DFT results

* NaFe2BiO6 (R3), neutral Na vacancy (VNa), periodic cell with 40 atoms: r2SCAN+rVV10 calculated energy gap between occupied and unoccupied states 0.000 eV
* hexagonal moly disilicide, Nb atom occupying a Si lattice site (NbSi), substitution level 1/18: r2SCAN calculated energy gap between occupied and unoccupied states 0.000 eV
* MnHgC4N4S4 (I-4), As atom occupying a S lattice site (AsS), substitution level 1/8: HSE06 calculated energy gap between occupied and unoccupied states 1.884 eV, total spin moment per cell 11 Bohr magnetons, largest local spin magnetic moment μ_spin 4.479 Bohr magnetons
* Ag2Te3Mo3O16 (C2), neutral O vacancy (VO) (site 3 of 8), periodic cell with 24 atoms: HSE06 calculated energy gap between occupied and unoccupied states 2.095 eV, total spin moment per cell 2 Bohr magnetons
* gallium monosulfide (R-3m), Ru atom occupying a S lattice site (RuS), substitution level 1/14: PBE0 calculated energy gap between occupied and unoccupied states 1.899 eV, total spin moment per cell 2 Bohr magnetons, largest local spin magnetic moment μ_spin 1.733 Bohr magnetons
* ZrCl2I2 (P2/c), Se atom occupying a Cl lattice site (SeCl), substitution level 1/12: DD-r2SCANH calculated energy gap between occupied and unoccupied states 2.291 eV, total spin moment per cell 1 Bohr magnetons, largest local spin magnetic moment μ_spin 0.409 Bohr magnetons
* WMo3S4Se2Te2 (P3m1), neutral Se vacancy (VSe) (site 2 of 2), periodic cell with 36 atoms: HSE06+D3(BJ) calculated energy gap between occupied and unoccupied states 0.069 eV
* In6NPAs4 (C2), Cd atom occupying an In lattice site (CdIn) (site 3 of 3), substitution level 1/24: HSE06 calculated energy gap between occupied and unoccupied states 0.000 eV
* Ti4AlN3 MAX phase: vdW-DF3-opt2 calculated energy gap between occupied and unoccupied states 0.000 eV
* Mg2CdHgSe4 (I-42m), Sb substituting for Mg, 25% Sb: HSE06 calculated energy gap between occupied and unoccupied states 0.000 eV
* rutile plumbic oxide, Pt atom occupying a Pb lattice site (PtPb), substitution level 1/8: PBEsol+U calculated energy gap between occupied and unoccupied states 0.000 eV
* BeHg3S4 (Cm): vdW-DF3-opt2 calculated energy gap between occupied and unoccupied states 0.082 eV